| Crystal | Space group | Case | Method | Remark | Substitution energy E$_{sub}$ [eV] |
|---|---|---|---|---|---|
| intermetallic Hf$_{3}$Ru$_{4}$Al | R$\bar{3}$m | W$_{Hf}$ center (14-fold site), 1 out of 12 | OFR2 | doubtful: it includes the strain energy of another functional's geometry | 1.27 |
| Au9Ga2Bi | P6/mmm | Zn substituting for Ga, 1 in 6 | DFT-HSE06 | doubtful: it relaxed to a cell whose proportions differ from the given one's by over 8% | -0.12 |
| La2Pd3TiGe4 | C222 | Cd substituting for Pd (5-fold site), 1 in 9 | optB88-vdW | doubtful: it includes the strain energy of another functional's geometry | 1.31 |
| ZrMo$_{2}$O$_{8}$ (zirconium molybdenum oxide) | C2/m | Sc$_{Zr}$ center, 1 out of 4 | DFT-r2SCAN | doubtful: it includes the strain energy of another functional's geometry | 2.92 |
| AgSe2NbO7 | Cmcm | Al substituting for Se, 1 in 8 | r²SCAN+D3(BJ) | - | -3.98 |
| Mo$_{3}$NbSe$_{6}$Te$_{2}$ | P1 | Sb$_{Se}$ center (site 1 of 6), 1 out of 12 | HSE06+D3(BJ) | - | 1.75 |
| ordered Mg$_{0.5}$Zn$_{0.5}$O | C222 | Al$_{Zn}$ center (site 2 of 2), 1 out of 12 | WC | doubtful: it includes the strain energy of another functional's geometry | -2.37 |
| Ti3Al7 | P-1 | In substituting for Al (site 3 of 4), 1 in 21 | rev-vdW-DF2 | doubtful: it includes the strain energy of another functional's geometry | 0.82 |
| B2 CoGa | Pm$\bar{3}$m | Be$_{Ga}$ center, 1 out of 16 | MS-PBEl | doubtful: it includes the strain energy of another functional's geometry | -0.17 |
| Sr$_{4}$Zn$_{2}$AlSi$_{5}$ (strontium zinc aluminum silicide) | P$\bar{6}$m2 | Ag$_{Zn}$ center, 1 out of 6 | r²SCAN+SOC | doubtful: it includes the strain energy of another functional's geometry | 0.37 |
| intermetallic Ta$_{2}$RuNiSn$_{2}$ | I$\bar{4}$2d | Os$_{Ru}$ center, 1 out of 4 | DFT-PBEsol | doubtful: it relaxed to a cell whose proportions differ from the given one's by over 8% | 0.25 |
| SrVO$_{3}$ (strontium vanadium oxide) | P2$_{1}$/m | Nb$_{V}$ center, 1 out of 6 | DFT-PBEsol | - | 0.12 |
| C15 Cr$_{2}$Nb | Fd$\bar{3}$m | Pb$_{Cr}$ center, 1 out of 16 | r²SCAN-L | doubtful: it includes the strain energy of another functional's geometry | 1.92 |
| Ca$_{4}$Zr$_{3}$TaN$_{8}$ (calcium zirconium tantalum nitride) | R$\bar{3}$m | As$_{N}$ center (next to 3 Ca and 3 Zr), 1 out of 16 | OFR2 | doubtful: it includes the strain energy of another functional's geometry | 4.02 |
| Heusler AlNbRu$_{2}$ | - | Cd$_{Al}$ center, 1 out of 8 | r²SCAN+SOC | - | 2.63 |
| MnCr$_{2}$TiSe$_{6}$ (manganese chromium titanium selenide) | R3 | Sn$_{Cr}$ center (site 1 of 2), 1 out of 6 | DFT-PBEsol | - | 0.99 |